crystal & space group & theory & remark & enthalpy of mixing ΔH_mix from the I4/mcm end members Ca2Ag and Ca2Zn [meV per atom] \\
\hline
AgZnCa4 & I422 & DFT-r2SCAN & doubtful: the cell and its end members may not have kept one structure & 2.92 \\